Crystal & Space group & System & Functional & Result \\
\hline
Nb11Os & Immm & - & DFT-PBEsol & compression modulus 199 GPa \\
SiBiSe3 & P-31m & on the lattice of SiBiTe3 & PET-OMAD-S+D3(BJ) (machine-learned potential) & frequency of the lowest Γ-point optical mode (negative values denote imaginary frequencies) 31.38 cm^-1 \\